Simulation summary

Ra2SrUO6 in #14 by r²SCAN => field gradient Vzz (U) -7.04 ×10²¹ V/m², field gradient's asymmetry (U) 0.92
Na2MgThTe4 in P2/m by r²SCAN+rVV10 => field gradient Vzz (Mg) 0.54 ×10²¹ V/m², field gradient's asymmetry (Mg) 0.31, quadrupole coupling size (Mg) 2.59 MHz, highest NQR line (Mg) 0.764 MHz, field gradient Vzz (Th) -9.22 ×10²¹ V/m², field gradient's asymmetry (Th) 0.26
Mn5Rh6Sb in Immm by r²SCAN => field gradient Vzz (Sb) 0.94 ×10²¹ V/m², field gradient's asymmetry (Sb) 0.16, quadrupole coupling size (Sb) 12.3 MHz, highest NQR line (Sb) 3.67 MHz
La3Cr2AmV2O12 in #3 by r²SCAN+U => field gradient Vzz (Cr) 0.80 ×10²¹ V/m², field gradient's asymmetry (Cr) 0.88, quadrupole coupling size (Cr) 2.89 MHz, highest NQR line (Cr) 1.62 MHz, field gradient Vzz (V) 6.83 ×10²¹ V/m², field gradient's asymmetry (V) 0.77
Cs5Au3F in #140 by r²SCAN => field gradient Vzz (F) -0.30 ×10²¹ V/m², field gradient's asymmetry (F) 0.00
CeCo4B4 in #137 by r²SCAN => field gradient Vzz (Co) 1.68 ×10²¹ V/m², field gradient's asymmetry (Co) 0.95, quadrupole coupling size (Co) 17.0 MHz, highest NQR line (Co) 3.29 MHz, field gradient Vzz (B) -0.46 ×10²¹ V/m², field gradient's asymmetry (B) 0.35
Li2EuHfF8 in #82 by r²SCAN => field gradient Vzz (Eu) -7.26 ×10²¹ V/m², field gradient's asymmetry (Eu) 0.00, quadrupole coupling size (Eu) 159 MHz, highest NQR line (Eu) 47.6 MHz, field gradient Vzz (Hf) -0.89 ×10²¹ V/m², field gradient's asymmetry (Hf) 0.00
TiCuAl2 in #123 by r²SCAN => field gradient Vzz (Ti) 3.81 ×10²¹ V/m², field gradient's asymmetry (Ti) 0.00, quadrupole coupling size (Ti) 22.7 MHz, highest NQR line (Ti) 4.87 MHz, field gradient Vzz (Cu) 0.48 ×10²¹ V/m², field gradient's asymmetry (Cu) 0.00